1. am-InGaZnO₄, O atom (bonded to 1 In, 1 Ga and 2 Zn; 3.94 Å from the defect) at an O vacancy (charge 0; the missing O was bonded to 1 In, 1 Ga and 1 Zn; nearest metals In at 1.6 Å, Ga at 1.6 Å, Zn at 2.7 Å, Zn at 3.1 Å and Ga at 3.4 Å): HSE06 on r2SCAN geometries (remark: such values missed their lab check; a learned potential made the glass; the sign means little, as η is near 1) quadrupole coupling C_Q of ¹⁷O 3.66 MHz